Relaxed structures from a DFT study of H2 adsorbed on Si-terminated NiSi2(111) precovered with 9.5 Cl per nm²

They can include metastable forms and reference structures, such as a clean host or a free molecule. Learned potentials proposed many of the starting structures, and made any amorphous part.

A slab (Cl11H2Ni36Si72), relaxed in rev-vdW-DF2 with the first 54 atoms held:
121
Lattice="11.5344 0 0 -5.7672 9.9891 0 0 0 27.5" pbc="T T F"
Si 0 2.22 6
Si 3.845 2.22 6
Si 7.69 2.22 6
Si -1.922 5.55 6
Si 1.922 5.55 6
Si 5.767 5.55 6
Si -3.845 8.879 6
Si 0 8.879 6
Si 3.845 8.879 6
Ni 1.922 1.11 6.785
Ni 5.767 1.11 6.785
Ni 9.612 1.11 6.785
Ni 0 4.44 6.785
Ni 3.845 4.44 6.785
Ni 7.69 4.44 6.785
Ni -1.922 7.769 6.785
Ni 1.922 7.769 6.785
Ni 5.767 7.769 6.785
Si 0 0 7.57
Si 3.845 0 7.57
Si 7.69 0 7.57
Si -1.922 3.33 7.57
Si 1.922 3.33 7.57
Si 5.767 3.33 7.57
Si -3.845 6.659 7.57
Si 0 6.659 7.57
Si 3.845 6.659 7.57
Si 1.922 1.11 9.139
Si 5.767 1.11 9.139
Si 9.612 1.11 9.139
Si 0 4.44 9.139
Si 3.845 4.44 9.139
Si 7.69 4.44 9.139
Si -1.922 7.769 9.139
Si 1.922 7.769 9.139
Si 5.767 7.769 9.139
Ni 0 0 9.924
Ni 3.845 0 9.924
Ni 7.69 0 9.924
Ni -1.922 3.33 9.924
Ni 1.922 3.33 9.924
Ni 5.767 3.33 9.924
Ni -3.845 6.659 9.924
Ni 0 6.659 9.924
Ni 3.845 6.659 9.924
Si 0 2.22 10.709
Si 3.845 2.22 10.709
Si 7.69 2.22 10.709
Si -1.922 5.55 10.709
Si 1.922 5.55 10.709
Si 5.767 5.55 10.709
Si -3.845 8.879 10.709
Si 0 8.879 10.709
Si 3.845 8.879 10.709
Si 0.026 0.002 12.292
Si -1.911 3.312 12.291
Si 1.946 3.332 12.27
Si 5.781 3.305 12.278
Si -3.822 6.634 12.31
Si 0.03 6.644 12.308
Si 3.892 6.644 12.287
Si -1.893 9.987 12.289
Si 1.951 9.986 12.294
Ni 0.025 2.223 13.03
Ni 3.845 2.212 13.02
Ni 7.695 2.208 13.036
Ni 1.981 5.549 13.004
Ni 0.036 8.89 13.046
Ni 3.881 8.879 13.04
Ni -1.903 5.509 13.073
Ni 5.796 5.5 13.066
Ni -3.823 8.886 13.058
Si 9.627 1.126 13.824
Si 5.787 7.729 13.775
Si -1.883 7.758 13.756
Si 1.957 7.763 13.837
Si 1.941 1.117 13.89
Si 5.765 1.13 13.905
Si 0.069 4.433 13.861
Si 3.879 4.405 13.941
Si 7.714 4.395 13.935
Si 0.085 2.212 15.441
Si 3.796 2.198 15.408
Si 2.042 5.567 15.381
Si 7.689 2.191 15.48
Si 5.809 5.414 15.529
Si -1.779 5.496 15.535
Si -3.794 8.813 15.496
Si 3.891 8.849 15.488
Si 0.086 8.891 15.504
Ni -1.823 7.729 15.976
Ni 5.805 7.668 15.996
Ni 9.648 1.103 16.055
Ni 0.198 4.445 16.132
Ni 1.995 7.753 16.103
Ni 1.932 0.976 16.172
Ni 5.741 1.133 16.18
Ni 7.867 4.411 16.212
Ni 3.855 4.36 16.282
Si -3.746 6.687 16.862
Si -1.835 9.867 16.937
Si 5.716 9.857 16.892
Si 7.721 0.003 17
Si -1.662 3.273 16.971
Si 3.909 6.626 16.996
Si 0.089 6.666 16.955
Si 5.204 2.94 17.613
Si 1.952 4.004 17.595
Cl 1.816 1.954 18.233
Cl 7.042 3.884 18.27
Cl -3.763 6.881 18.921
Cl -1.475 3.237 19.045
Cl 4.263 6.748 19.032
Cl -0.285 6.861 18.977
Cl -1.931 9.618 18.985
Cl 5.573 9.726 18.956
Cl 7.713 0.058 19.074
Cl 1.889 4.693 19.548
Cl 4.657 2.672 19.616
H 7.188 4.275 21.637
H 7.9 4.505 21.563

A slab (Cl11H2Ni36Si72), relaxed in rev-vdW-DF2 with the first 54 atoms held:
121
Lattice="11.5344 0 0 -5.7672 9.9891 0 0 0 27.5" pbc="T T F"
Si 0 2.22 6
Si 3.845 2.22 6
Si 7.69 2.22 6
Si -1.922 5.55 6
Si 1.922 5.55 6
Si 5.767 5.55 6
Si -3.845 8.879 6
Si 0 8.879 6
Si 3.845 8.879 6
Ni 1.922 1.11 6.785
Ni 5.767 1.11 6.785
Ni 9.612 1.11 6.785
Ni 0 4.44 6.785
Ni 3.845 4.44 6.785
Ni 7.69 4.44 6.785
Ni -1.922 7.769 6.785
Ni 1.922 7.769 6.785
Ni 5.767 7.769 6.785
Si 0 0 7.57
Si 3.845 0 7.57
Si 7.69 0 7.57
Si -1.922 3.33 7.57
Si 1.922 3.33 7.57
Si 5.767 3.33 7.57
Si -3.845 6.659 7.57
Si 0 6.659 7.57
Si 3.845 6.659 7.57
Si 1.922 1.11 9.139
Si 5.767 1.11 9.139
Si 9.612 1.11 9.139
Si 0 4.44 9.139
Si 3.845 4.44 9.139
Si 7.69 4.44 9.139
Si -1.922 7.769 9.139
Si 1.922 7.769 9.139
Si 5.767 7.769 9.139
Ni 0 0 9.924
Ni 3.845 0 9.924
Ni 7.69 0 9.924
Ni -1.922 3.33 9.924
Ni 1.922 3.33 9.924
Ni 5.767 3.33 9.924
Ni -3.845 6.659 9.924
Ni 0 6.659 9.924
Ni 3.845 6.659 9.924
Si 0 2.22 10.709
Si 3.845 2.22 10.709
Si 7.69 2.22 10.709
Si -1.922 5.55 10.709
Si 1.922 5.55 10.709
Si 5.767 5.55 10.709
Si -3.845 8.879 10.709
Si 0 8.879 10.709
Si 3.845 8.879 10.709
Si 0.025 0.003 12.292
Si -1.911 3.313 12.29
Si 1.945 3.332 12.27
Si 5.781 3.305 12.278
Si -3.822 6.634 12.31
Si 0.03 6.643 12.309
Si 3.892 6.644 12.287
Si -1.893 9.987 12.289
Si 1.951 9.986 12.294
Ni 0.024 2.223 13.029
Ni 3.845 2.212 13.02
Ni 7.695 2.208 13.036
Ni 1.981 5.549 13.004
Ni 0.035 8.89 13.046
Ni 3.881 8.88 13.04
Ni -1.904 5.509 13.074
Ni 5.796 5.5 13.066
Ni -3.823 8.886 13.058
Si 9.627 1.126 13.823
Si 5.787 7.729 13.776
Si -1.884 7.758 13.755
Si 1.957 7.763 13.835
Si 1.94 1.117 13.889
Si 5.764 1.13 13.905
Si 0.068 4.434 13.861
Si 3.879 4.405 13.941
Si 7.714 4.395 13.937
Si 0.085 2.213 15.44
Si 3.796 2.199 15.408
Si 2.042 5.567 15.381
Si 7.689 2.191 15.48
Si 5.809 5.414 15.53
Si -1.78 5.496 15.536
Si -3.795 8.813 15.496
Si 3.891 8.849 15.487
Si 0.085 8.89 15.503
Ni -1.825 7.728 15.976
Ni 5.804 7.668 15.997
Ni 9.648 1.104 16.054
Ni 0.197 4.446 16.132
Ni 1.994 7.754 16.101
Ni 1.931 0.977 16.17
Ni 5.74 1.133 16.18
Ni 7.866 4.41 16.214
Ni 3.855 4.36 16.283
Si -3.747 6.687 16.864
Si -1.837 9.868 16.934
Si 5.715 9.857 16.891
Si 7.721 0.003 16.997
Si -1.662 3.273 16.972
Si 3.908 6.627 16.995
Si 0.089 6.667 16.954
Si 5.203 2.938 17.615
Si 1.951 4.005 17.596
Cl 1.815 1.955 18.231
Cl 7.041 3.883 18.275
Cl -3.763 6.881 18.923
Cl -1.473 3.237 19.045
Cl 4.256 6.753 19.032
Cl -0.28 6.869 18.976
Cl -1.941 9.617 18.98
Cl 5.575 9.726 18.955
Cl 7.721 0.057 19.072
Cl 1.888 4.692 19.549
Cl 4.655 2.666 19.616
H -0.083 9.526 21.531
H -0.169 9.299 22.242

A slab (Cl11H2Ni36Si72), relaxed in rev-vdW-DF2 with the first 54 atoms held:
121
Lattice="11.5344 0 0 -5.7672 9.9891 0 0 0 27.5" pbc="T T F"
Si 0 2.22 6
Si 3.845 2.22 6
Si 7.69 2.22 6
Si -1.922 5.55 6
Si 1.922 5.55 6
Si 5.767 5.55 6
Si -3.845 8.879 6
Si 0 8.879 6
Si 3.845 8.879 6
Ni 1.922 1.11 6.785
Ni 5.767 1.11 6.785
Ni 9.612 1.11 6.785
Ni 0 4.44 6.785
Ni 3.845 4.44 6.785
Ni 7.69 4.44 6.785
Ni -1.922 7.769 6.785
Ni 1.922 7.769 6.785
Ni 5.767 7.769 6.785
Si 0 0 7.57
Si 3.845 0 7.57
Si 7.69 0 7.57
Si -1.922 3.33 7.57
Si 1.922 3.33 7.57
Si 5.767 3.33 7.57
Si -3.845 6.659 7.57
Si 0 6.659 7.57
Si 3.845 6.659 7.57
Si 1.922 1.11 9.139
Si 5.767 1.11 9.139
Si 9.612 1.11 9.139
Si 0 4.44 9.139
Si 3.845 4.44 9.139
Si 7.69 4.44 9.139
Si -1.922 7.769 9.139
Si 1.922 7.769 9.139
Si 5.767 7.769 9.139
Ni 0 0 9.924
Ni 3.845 0 9.924
Ni 7.69 0 9.924
Ni -1.922 3.33 9.924
Ni 1.922 3.33 9.924
Ni 5.767 3.33 9.924
Ni -3.845 6.659 9.924
Ni 0 6.659 9.924
Ni 3.845 6.659 9.924
Si 0 2.22 10.709
Si 3.845 2.22 10.709
Si 7.69 2.22 10.709
Si -1.922 5.55 10.709
Si 1.922 5.55 10.709
Si 5.767 5.55 10.709
Si -3.845 8.879 10.709
Si 0 8.879 10.709
Si 3.845 8.879 10.709
Si -1.897 3.332 12.292
Si 1.952 3.328 12.289
Si 5.796 3.327 12.294
Si -3.833 6.642 12.291
Si 3.858 6.634 12.278
Si 0.023 6.662 12.27
Si -5.744 9.964 12.31
Si -1.893 9.973 12.308
Si 1.97 9.974 12.287
Ni 3.88 2.231 13.046
Ni 7.726 2.22 13.04
Ni 1.922 5.542 13.02
Ni 5.773 5.538 13.036
Ni -1.898 5.552 13.029
Ni 0.058 8.879 13.004
Ni 0.022 2.226 13.058
Ni -3.826 8.838 13.074
Ni 3.874 8.829 13.066
Si 1.961 1.099 13.756
Si 5.802 1.103 13.837
Si 9.632 1.069 13.775
Si 7.704 4.456 13.823
Si 0.018 4.447 13.891
Si 3.842 4.46 13.905
Si 1.957 7.734 13.94
Si 5.792 7.725 13.936
Si -1.854 7.763 13.861
Si -1.837 5.541 15.441
Si 1.874 5.528 15.408
Si 0.12 8.897 15.381
Si 0.05 2.153 15.496
Si 3.93 2.232 15.504
Si 7.736 2.189 15.487
Si 5.767 5.521 15.48
Si 3.887 8.744 15.529
Si -3.701 8.826 15.536
Ni 9.649 1.008 15.996
Ni 2.021 1.069 15.976
Ni 5.839 1.094 16.103
Ni 7.726 4.433 16.054
Ni -1.725 7.775 16.131
Ni 0.01 4.305 16.172
Ni 3.818 4.463 16.18
Ni 5.945 7.741 16.213
Ni 1.933 7.69 16.282
Si 0.099 0.028 16.863
Si 2.01 3.208 16.937
Si 9.56 3.198 16.892
Si 3.933 0.006 16.954
Si 5.798 3.333 16.998
Si -3.584 6.602 16.971
Si 1.987 9.955 16.994
Si 3.282 6.27 17.614
Si 0.029 7.333 17.595
Cl -0.106 5.284 18.233
Cl 5.12 7.215 18.274
Cl 0.081 0.226 18.921
Cl 8.109 0.088 19.03
Cl 3.557 0.2 18.975
Cl 1.917 2.959 18.985
Cl 9.415 3.067 18.955
Cl -3.395 6.565 19.044
Cl 5.79 3.39 19.072
Cl -0.034 8.023 19.547
Cl 2.732 6.002 19.615
H 5.822 0.987 21.295
H 5.818 0.983 22.046

A slab (Cl11H2Ni36Si72), relaxed in rev-vdW-DF2 with the first 54 atoms held:
121
Lattice="11.5344 0 0 -5.7672 9.9891 0 0 0 27.5" pbc="T T F"
Si 0 2.22 6
Si 3.845 2.22 6
Si 7.69 2.22 6
Si -1.922 5.55 6
Si 1.922 5.55 6
Si 5.767 5.55 6
Si -3.845 8.879 6
Si 0 8.879 6
Si 3.845 8.879 6
Ni 1.922 1.11 6.785
Ni 5.767 1.11 6.785
Ni 9.612 1.11 6.785
Ni 0 4.44 6.785
Ni 3.845 4.44 6.785
Ni 7.69 4.44 6.785
Ni -1.922 7.769 6.785
Ni 1.922 7.769 6.785
Ni 5.767 7.769 6.785
Si 0 0 7.57
Si 3.845 0 7.57
Si 7.69 0 7.57
Si -1.922 3.33 7.57
Si 1.922 3.33 7.57
Si 5.767 3.33 7.57
Si -3.845 6.659 7.57
Si 0 6.659 7.57
Si 3.845 6.659 7.57
Si 1.922 1.11 9.139
Si 5.767 1.11 9.139
Si 9.612 1.11 9.139
Si 0 4.44 9.139
Si 3.845 4.44 9.139
Si 7.69 4.44 9.139
Si -1.922 7.769 9.139
Si 1.922 7.769 9.139
Si 5.767 7.769 9.139
Ni 0 0 9.924
Ni 3.845 0 9.924
Ni 7.69 0 9.924
Ni -1.922 3.33 9.924
Ni 1.922 3.33 9.924
Ni 5.767 3.33 9.924
Ni -3.845 6.659 9.924
Ni 0 6.659 9.924
Ni 3.845 6.659 9.924
Si 0 2.22 10.709
Si 3.845 2.22 10.709
Si 7.69 2.22 10.709
Si -1.922 5.55 10.709
Si 1.922 5.55 10.709
Si 5.767 5.55 10.709
Si -3.845 8.879 10.709
Si 0 8.879 10.709
Si 3.845 8.879 10.709
Si 0.025 0.002 12.292
Si -1.911 3.312 12.291
Si 1.945 3.332 12.27
Si 5.781 3.305 12.278
Si -3.822 6.634 12.31
Si 0.03 6.644 12.308
Si 3.892 6.644 12.287
Si -1.893 9.987 12.289
Si 1.951 9.986 12.294
Ni 0.024 2.223 13.03
Ni 3.845 2.212 13.02
Ni 7.695 2.208 13.036
Ni 1.981 5.549 13.004
Ni 0.035 8.89 13.046
Ni 3.881 8.879 13.04
Ni -1.903 5.509 13.073
Ni 5.796 5.5 13.066
Ni -3.823 8.886 13.058
Si 9.627 1.126 13.823
Si 5.787 7.729 13.776
Si -1.884 7.758 13.756
Si 1.957 7.763 13.836
Si 1.94 1.117 13.89
Si 5.764 1.13 13.905
Si 0.068 4.433 13.861
Si 3.879 4.405 13.94
Si 7.714 4.395 13.936
Si 0.085 2.212 15.44
Si 3.796 2.198 15.408
Si 2.042 5.567 15.38
Si 7.689 2.191 15.48
Si 5.809 5.414 15.529
Si -1.779 5.496 15.536
Si -3.795 8.812 15.496
Si 3.891 8.848 15.487
Si 0.085 8.89 15.504
Ni -1.825 7.728 15.976
Ni 5.804 7.667 15.997
Ni 9.648 1.103 16.055
Ni 0.197 4.445 16.131
Ni 1.994 7.753 16.102
Ni 1.932 0.976 16.172
Ni 5.741 1.133 16.181
Ni 7.866 4.411 16.213
Ni 3.855 4.361 16.282
Si -3.747 6.687 16.864
Si -1.836 9.868 16.937
Si 5.715 9.857 16.892
Si 7.72 0.002 16.999
Si -1.662 3.272 16.97
Si 3.908 6.626 16.996
Si 0.088 6.666 16.955
Si 5.204 2.941 17.612
Si 1.951 4.003 17.594
Cl 1.815 1.954 18.232
Cl 7.042 3.884 18.274
Cl -3.764 6.883 18.923
Cl -1.474 3.235 19.042
Cl 4.259 6.75 19.032
Cl -0.286 6.861 18.976
Cl -1.931 9.619 18.985
Cl 5.571 9.727 18.956
Cl 7.714 0.054 19.073
Cl 1.887 4.693 19.547
Cl 4.651 2.673 19.613
H 7.339 2.678 21.427
H 7.916 2.898 21.855

A slab (Cl11Ni36Si72), relaxed in rev-vdW-DF2 with the first 54 atoms held:
119
Lattice="11.5344 0 0 -5.7672 9.9891 0 0 0 27.5" pbc="T T F"
Si 0 2.22 6
Si 3.845 2.22 6
Si 7.69 2.22 6
Si -1.922 5.55 6
Si 1.922 5.55 6
Si 5.767 5.55 6
Si -3.845 8.879 6
Si 0 8.879 6
Si 3.845 8.879 6
Ni 1.922 1.11 6.785
Ni 5.767 1.11 6.785
Ni 9.612 1.11 6.785
Ni 0 4.44 6.785
Ni 3.845 4.44 6.785
Ni 7.69 4.44 6.785
Ni -1.922 7.769 6.785
Ni 1.922 7.769 6.785
Ni 5.767 7.769 6.785
Si 0 0 7.57
Si 3.845 0 7.57
Si 7.69 0 7.57
Si -1.922 3.33 7.57
Si 1.922 3.33 7.57
Si 5.767 3.33 7.57
Si -3.845 6.659 7.57
Si 0 6.659 7.57
Si 3.845 6.659 7.57
Si 1.922 1.11 9.139
Si 5.767 1.11 9.139
Si 9.612 1.11 9.139
Si 0 4.44 9.139
Si 3.845 4.44 9.139
Si 7.69 4.44 9.139
Si -1.922 7.769 9.139
Si 1.922 7.769 9.139
Si 5.767 7.769 9.139
Ni 0 0 9.924
Ni 3.845 0 9.924
Ni 7.69 0 9.924
Ni -1.922 3.33 9.924
Ni 1.922 3.33 9.924
Ni 5.767 3.33 9.924
Ni -3.845 6.659 9.924
Ni 0 6.659 9.924
Ni 3.845 6.659 9.924
Si 0 2.22 10.709
Si 3.845 2.22 10.709
Si 7.69 2.22 10.709
Si -1.922 5.55 10.709
Si 1.922 5.55 10.709
Si 5.767 5.55 10.709
Si -3.845 8.879 10.709
Si 0 8.879 10.709
Si 3.845 8.879 10.709
Si -1.897 3.332 12.292
Si 1.952 3.327 12.289
Si 5.796 3.327 12.294
Si -3.833 6.642 12.29
Si 3.858 6.634 12.278
Si 0.023 6.662 12.27
Si -5.744 9.964 12.31
Si -1.893 9.973 12.308
Si 1.97 9.974 12.287
Ni 3.881 2.231 13.046
Ni 7.726 2.22 13.04
Ni 1.922 5.541 13.02
Ni 5.773 5.538 13.036
Ni -1.898 5.552 13.029
Ni 0.058 8.879 13.004
Ni 0.022 2.226 13.058
Ni -3.826 8.838 13.074
Ni 3.874 8.829 13.066
Si 1.961 1.099 13.756
Si 5.802 1.103 13.837
Si 9.632 1.069 13.775
Si 7.704 4.456 13.823
Si 0.018 4.447 13.891
Si 3.842 4.46 13.904
Si 1.957 7.734 13.94
Si 5.792 7.725 13.936
Si -1.854 7.763 13.861
Si -1.837 5.541 15.441
Si 1.874 5.528 15.408
Si 0.119 8.897 15.381
Si 0.05 2.153 15.496
Si 3.93 2.231 15.504
Si 7.736 2.189 15.487
Si 5.767 5.521 15.48
Si 3.886 8.744 15.529
Si -3.701 8.826 15.535
Ni 9.649 1.008 15.996
Ni 2.021 1.069 15.976
Ni 5.839 1.094 16.102
Ni 7.725 4.433 16.054
Ni -1.725 7.774 16.131
Ni 0.01 4.305 16.172
Ni 3.818 4.463 16.18
Ni 5.944 7.741 16.213
Ni 1.933 7.69 16.282
Si 0.099 0.028 16.863
Si 2.01 3.208 16.937
Si 9.56 3.197 16.892
Si 3.933 0.006 16.954
Si 5.798 3.333 16.998
Si -3.584 6.602 16.971
Si 1.986 9.955 16.994
Si 3.281 6.27 17.614
Si 0.029 7.332 17.595
Cl -0.107 5.283 18.233
Cl 5.12 7.215 18.274
Cl 0.08 0.226 18.921
Cl 8.108 0.088 19.03
Cl 3.557 0.2 18.975
Cl 1.917 2.959 18.985
Cl 9.415 3.067 18.955
Cl -3.395 6.564 19.044
Cl 5.79 3.39 19.072
Cl -0.034 8.023 19.547
Cl 2.732 6.002 19.615
